Simulation summary

r²SCAN predicts that rhodium (Fm-3m, No. 225) (relaxed [111] tensile loading at a fixed hydrostatic pressure of 8 GPa, with the pressurized crystal as the stress and strain reference) (remark: run without spin, though a magnetic state lies lower at the highest stress; past the first instability in r2SCAN) has a stiffness of the softest long-wavelength acoustic wave (at 10% tensile strain) of 52.3 GPa and a stiffness of the softest long-wavelength acoustic wave (at 17.5% tensile strain) of 1.4 GPa.
PBE0-D3(BJ)//ωB97X-D3(BJ) gives the ionizing collision of an electron with a free FeI(CO)3 molecule producing Fe(CO)3 + I⁺ + 2e (remark: not checked against measurements; includes a large, rough spin-orbit shift; a ground state's spin is unsure) a thermochemical threshold energy at 0 K of 12.86 eV.
r2SCAN with spin–orbit coupling + Boltzmann transport with a constant mean free path gives Ga1 Li2 Pt1 (F-43m, No. 216) (after r2SCAN structural relaxation) (remark: not checked against measurements) a transverse orbital magnetoresistance Δρ/ρ (averaged over three axes, with field times mean free path at 100 T nm) of 0.29 %, a transverse orbital magnetoresistance Δρ/ρ (averaged over three axes, with field times mean free path at 1000 T nm) of 15 %, a longitudinal orbital magnetoresistance Δρ/ρ (averaged over three axes, with field times mean free path at 100 T nm) of 0.15 % and a longitudinal orbital magnetoresistance Δρ/ρ (averaged over three axes, with field times mean free path at 1000 T nm) of 6.4 %.
a mean-field microkinetic model on r2SCAN+rVV10//rev-vdW-DF2 (worse than guessing on published processes) gives thermal ALD of Mo on Mo(110) from Mo(N(CH3)2)4, then HI, then H2 (doses: 10 Pa for 2 s then 100 Pa for 10 s then 100 Pa for 10 s, with 5 s purges) (remark: this model missed its lab check; the model has no sink for the precursor's carbon, so any that stays limits growth; saturation is unsure, as dense layers rebuild the surface; no growth of Mo, with solid C favoured; that may be false, as this functional puts deposition too far uphill; not yet steady) a net Mo growth per cycle (200 °C) of 0.00 atoms/nm² and a net Mo growth per cycle (400 °C) of 0.0055 atoms/nm².
RPBE ΔSCF on r2SCAN+rVV10 geometries gives a surface Ni atom (bonded to 4 Si, and to S of the adsorbate; 0.2 Å above the adsorbate-free surface's top heavy atom) beside intact adsorbed EtSH on pristine NiSi(010) in the Pnma setting with b as the smallest lattice parameter (adsorbed at an areal density of 0.89/nm²) (remark: its lab check passed, but had no case like this; the thin slab distorts; the surface is metastable, as it has a lower form; at best metastable, as a reacted form is lower) a core-level Ni 2p3/2 binding-energy shift (relative to the substrate's own line) of -0.63 eV.
r²SCAN predicts that substitutional Ge (GeC) in carbon (Fd-3m, No. 227) (most stable geometry for each charge state) has a relaxation volume (charge 0) of 11.0 Å³, a slope of the formation energy with tensile biaxial strain in the (001) plane (charge 0) of -555 meV/% and a slope of the formation energy with tensile strain under uniaxial stress along [110] (charge 0) of -274 meV/%.
PBEsol on HSE06 geometries gives a Si dangling bond (backed by three Si, a model of the Pb1 centre) (charge 0; spin moment 1 μB; 1.0 Å into the Si from the interface; nearest its centre are Si at 0.0 Å, Si at 2.3 Å and Si at 2.3 Å) in a stack of SiO2/Si(001) under 1.5% biaxial compressive strain (remark: atoms' shifts narrowly missed their lab check; one small model of the interface) an initial-state Si 2p binding-energy shift caused by the defect (one atom 0.0 Å from the defect's centre) of 0.25 eV, an initial-state Si 2p binding-energy shift caused by the defect (mean over 3 atoms 2.3 Å from the defect's centre) of 0.05 eV, an initial-state O 1s binding-energy shift caused by the defect (one atom 3.2 Å from the defect's centre, the lower in value of 2 sorts there) of -0.04 eV, an initial-state O 1s binding-energy shift caused by the defect (one atom 3.2 Å from the defect's centre, the higher in value of 2 sorts there) of 0.08 eV, an initial-state O 1s binding-energy shift caused by the defect (one atom 3.3 Å from the defect's centre) of 0.00 eV and an initial-state O 1s binding-energy shift caused by the defect (mean over 2 atoms 3.4 Å from the defect's centre) of 0.03 eV.
HSE06 on r2SCAN geometries gives a Ga atom (bonded to 4 O; 3.09 Å from the defect) at interstitial H (charge -1; as H on metal; nearest metals Ga at 1.5 Å, Ga at 2.8 Å, Zn at 3.0 Å, Ga at 3.1 Å and Zn at 3.7 Å) in low-density a-InGaZnO4 model with ρ = 5.24 g·cm⁻³ (remark: such values missed their lab check; a learned potential made the glass; usually not the lowest form at this charge) a quadrupole coupling C_Q of ⁷¹Ga of -14.7 MHz.
HSE06 ΔSCF on r2SCAN+rVV10 geometries predicts that a Co atom (in a molecule with no bond to the surface; bonded to 5 C and Co; one of 2 alike) of intact adsorbed dicobalt hexacarbonyl tert-butylacetylene on CH3-terminated amorphous SiO2 (4.1 Si-CH3 nm⁻²) (adsorbed at an areal density of 0.69/nm²) (remark: its lab check passed, but had no case like this; one small patch, and a learned potential made the glass; its calibration, in a metal, may not carry over; less sure for a transition metal in a compound) has a core-level Co 2p3/2 binding energy (from the vacuum level of the adsorbate-free surface, calibrated to one measured line) of 785.72 eV.
transition-state theory on rev-vdW-DF2//r2SCAN+rVV10 predicts that the reaction Hf(OiPr)4 → C12H27HfO4* + H* (by C-H scission; Hf(OiPr)4 = tetraisopropoxohafnium) at a full inhibitor layer of (dimethylamino)trimethylsilane (bound by SiMe3(NMe2) → SiC5H14N* + ½ H2; 2.0 per nm²) on bare tungsten(110) (at a gas pressure of 10 Pa, in a 1.48 nm² simulation cell) (remark: not checked against measurements; an unconfirmed saddle; assumes that the H is carried off; the inhibitors move aside, over an unknown barrier; with estimated vibrations) has a log10 of the net rate per site in s⁻¹, ignoring competing reactions (150 °C) of -12.4, a log10 of the net rate per site in s⁻¹, ignoring competing reactions (250 °C) of -11.3 and a log10 of the net rate per site in s⁻¹, ignoring competing reactions (350 °C) of -10.5.
rev-vdW-DF2 predicts that Ni grown pseudomorphically on Pt(110) (remark: the same calculation in r2SCAN+rVV10 missed its lab check on wetting) has an energy per atom to add monolayer 1 from the unstrained bulk metal (negative if it wets) of -0.16 eV, an energy per atom to add monolayer 2 from the unstrained bulk metal of 0.59 eV, a change in surface energy from the first monolayer, against the bulk metal of -0.23 J/m² and an energy per atom to bury the first monolayer under the substrate's top layer of 0.22 eV.
HSE06-D3(BJ)//r2SCAN+rVV10 gives the etch step (*Si)2(*SiCl)GeCl → the surface without it + GeCl2(g) (GeCl2 leaving, with its neighbour's Cl; Ge in place of the reacting Si atom) on mono-Cl-terminated Si(100)-(2×1) (one Cl bonded to each dimer atom) (periodic surface cell, 1.18 nm² in area) (remark: not checked against measurements) a reaction energy (to the separated products, at the best site found) of 5.26 eV.
rev-vdW-DF2 predicts that the reaction Ru(acac)* + O* → Ru* + CH3C(O)2CHC(CH3)O* on Ru(0001) (acac: acetylacetonate) (remark: the saddle is only one stage's, and another may be higher; DFT didn't follow the whole path) has a Ru-O distance in the transition state (breaking bond) of 2.01 Å, a C-O distance in the transition state (forming bond) of 1.97 Å, a magnitude of the transition state's imaginary frequency (rigid slab) of 295 cm-1, a net Bader charge on the adsorbate in the transition state of -0.67 e and a zero-point correction to the forward barrier of -0.05 eV.
harmonic transition-state theory on RPBE//rev-vdW-DF2 gives Ti(NH3)Br3(ads) → TiBr3(ads) + NH3(ads) on mixed-terminated (N/Ti) TiN(100) (remark: a lower minimum than the products' lies just after the saddle) a log10 of the backward rate constant in s⁻¹ (300 °C, per site at unit coverages) of 7.5.
LDA gives O-deficient, Sm-doped monoclinic ZrO2 (P21/c), 6.25% of cation sites holding Sm and 1.56% of O sites empty for charge neutrality (fully relaxed, single Zr30Sm2O63 SQS) (remark: not checked against measurements) a shortest edge of the pseudocubic cell of 5.132 Å, a middle edge of the pseudocubic cell of 5.189 Å and a longest edge of the pseudocubic cell of 5.279 Å.
RPBE//rev-vdW-DF2 predicts that SiH4/CoSi(100) with mixed Co/Si termination (remark: the same calculation in rev-vdW-DF2 missed its lab check) has an adsorption energy (negative if bound) of -0.51 eV.
B2GP-PLYP-D3(BJ)//ωB97X-D3(BJ) gives gaseous Ta(SH)3 (name: tris(sulfanyl)tantalum) (remark: not checked against measurements) an anion vertical detachment energy (the anion is rearranged) of 1.94 eV.
PBE0-D3(BJ) on r2SCAN+rVV10 geometries predicts that the reaction B-O + HF → B-F + H-O of one molecule with one B-O bond in borophosphosilicate glass (BPSG) with 3 B and 2 P atoms per 14 Si atoms (Si28B6P4O75 cell) (mean value for 3 representative bonds) (remark: the same calculation in r2SCAN+rVV10 missed its lab check on reaction energies; the glass is a bond-switching model; at some sites the attacked bond doesn't fully break) has a reaction energy (from the free gas and the empty glass, negative if favourable) of -0.21 eV.
r²SCAN predicts that the Cu-N pair (Cu on Al's site and interstitial N) in Al (Fm-3m) (108-site supercell, 4.36 Å apart, sharing 1 host neighbour, N beside 4 Al) has a shortest N-Al distance of 1.85 Å.
r2SCAN ΔSCF on r2SCAN+rVV10 geometries predicts that an F atom (bonded to C; F-C 1.38 Å; one of 2 alike) of intact adsorbed hexafluorobutadiene on bare alpha-Al2O3 (0001) (adsorbed at an areal density of 0.73/nm²) (remark: its lab check passed, but had no case like this) has a core-level F 1s binding energy (from the vacuum level of the adsorbate-free surface, calibrated to one measured line) of 691.08 eV.
r²SCAN predicts that 4H-SiC (P63mc) with Al on 1.56% of the Si sites (7.6×10²⁰ cm⁻³) (periodic array of neutral dopants, site beside 4 C (hexagonal), at the undoped r2SCAN lattice, site symmetry 3m, no spin-orbit coupling) (remark: not checked against measurements; another form is close in energy, and other methods may prefer it) has a number of free holes per dopant of 1.
PBEsol gives a rutile cell of 12 TiO2 formula units with 1 Ti replaced with Pb and 1 O atom removed (lowest arrangement found, stress-free, space group Pm, the ideal rutile cell's axes a ≤ b, single domain at 0 K and fixed strain) (remark: the same calculation in r2SCAN+rVV10 missed its lab check; the rutile cell is partly reconstructed; the rutile cell can't hold a distortion that may lower it; the cell is polar, so this may be a frozen ferroelectric's response; undoped rutile TiO2 comes out much too soft) a lowest principal static permittivity of 71.6, a middle principal static permittivity of 88.2 and a highest principal static permittivity of 209.
DD-PBE0 gives interstitial N2 in amorphous Ga-Zn-O (Ga:Zn = 5:1) (cavity-adjacent site, molecular η¹-N2 when q = 0, terminal N not metal-coordinated, bound N at r(Ga–N) = 2.27 Å, EC − EF = 0, relative to N2(g)) (remark: a learned potential made the glass; not checked against measurements; without dispersion; one site in one model) a formation energy (charge 0) of 1.17 eV.
r²SCAN predicts that Al/Zr-terminated D023 Al3Zr(001) with a flat, clean surface (termination whose next layer down is (Al) at a depth of 2.16 Å, minimal surface unit cell) (remark: not checked against measurements) has a fraction of electrons reflected into another band of 0.00.